{"formula": "low-density amorphous InGaZnO4 (5.24 g/cm³)", "case": "O atom (bonded to 2 In and 2 Ga; to 2 In and 1 Ga without the defect; 3.88 Å from the defect) at an O vacancy holding one H (charge -1; as H on metal; the missing O was bonded to 1 Ga and 2 Zn; nearest metals Zn at 1.3 Å, Zn at 1.6 Å, Ga at 1.7 Å, In at 3.1 Å and Zn at 3.5 Å)", "xc": "HSE06 on r2SCAN geometries", "remark": "such values missed their lab check; a learned potential made the glass; metals trap two of the electrons, and in HSE06 such forms are almost never as stable as charge +1", "quadrupole coupling C_Q of ¹⁷O [MHz]": 3.72}
{"formula": "In2O3 with an amorphous structure", "case": "O atom (bonded to 4 In at 2.10 to 2.29 Å), pristine, quenched model 1", "xc": "HSE06 on r2SCAN geometries", "remark": "such values missed their lab check; a learned potential made the glass", "quadrupole coupling C_Q of ¹⁷O [MHz]": 2.85}
{"formula": "a-InZnO (In:Zn = 2:1)", "case": "O atom (bonded to 2 In and 2 Zn; 3.09 Å from the defect) at interstitial H (charge +1; as a hydroxyl; nearest metals In at 2.6 Å, In at 2.6 Å, Zn at 2.7 Å, Zn at 2.8 Å and Zn at 3.0 Å)", "xc": "HSE06 on r2SCAN geometries", "remark": "such values missed their lab check; a learned potential made the glass; includes a lasting rearrangement of the glass", "quadrupole coupling C_Q of ¹⁷O [MHz]": 2.82}
{"formula": "amorphous multicomponent oxide with In, Ga and Zn cations in a mole ratio of 2:1:1", "case": "O atom (bonded to 1 Ga and 2 Zn; 3.32 Å from the defect) at interstitial H (charge -1; as a hydroxyl; nearest metals Zn at 2.5 Å, Zn at 2.6 Å, In at 2.6 Å, In at 2.8 Å and Ga at 2.8 Å)", "xc": "LAK on r2SCAN geometries", "remark": "such values missed their lab check; a learned potential made the glass; metals trap two of the electrons, and in HSE06 such forms are almost never as stable as charge +1; includes a lasting rearrangement of the glass", "quadrupole coupling C_Q of ¹⁷O [MHz]": 3.73}